Computed values

formula & space group & theory & magnetic moment [μB/atom] \\
\hline
ScGeTe & No. 129 & r2SCAN & 0.00 \\
TiFeRuAl & No. 129 & r2SCAN & 0.00 \\
BaPd$_{3}$Pb$_{2}$ & No. 191 & r2SCAN & 0.00 \\
SrPb & No. 63 & r2SCAN & 0.00 \\
AuInTe$_{2}$ & No. 122 & r2SCAN & 0.00 \\
LaRu2Al2B & P4/mmm & r2SCAN & 0.00 \\
Cr$_{2}$PtGe & No. 123 & PBE & 0.00 \\
Ca$_{2}$WPN$_{5}$ & No. 26 & r2SCAN & 0.00 \\
Au$_{3}$Cd$_{4}$ & No. 220 & r2SCAN & 0.00 \\
K$_{2}$NaInBi$_{2}$ & No. 72 & r2SCAN+rVV10 & 0.00 \\
La$_{2}$SiN$_{3}$H & No. 71 & r2SCAN & 0.00 \\
HgMn$_{3}$O$_{6}$ & No. 12 & r2SCAN+U & 0.94 \\
CoCN$_{2}$ & No. 194 & r2SCAN+rVV10 & 0.00 \\
MnCl$_{3}$ & No. 12 & r2SCAN+U & 0.00 \\
TaNbO$_{5}$ & No. 2 & PBE & 0.00 \\
Rb2GeBr6 & P63mc & r2SCAN+rVV10 & 0.00 \\
MnHfV$_{2}$O$_{8}$ & No. 119 & r2SCAN+U & 0.00 \\
KAg$_{2}$LaTe$_{4}$ & No. 9 & r2SCAN+rVV10 & 0.00 \\
P3N3Br8 & Cm & r2SCAN+D4 & 0.00 \\
Li$_{2}$LuBiI$_{6}$ & No. 11 & r2SCAN+D4 & 0.00 \\
Mn$_{3}$FeSnSb$_{3}$ & No. 15 & r2SCAN & 1.67 \\
PbGeO$_{4}$ & No. 88 & r2SCAN & 0.00 \\
TaNb2O3 & P4/mmm & r2SCAN & 0.00 \\
Rb$_{2}$CuP$_{3}$S$_{9}$ & No. 4 & HSEsol & 0.00 \\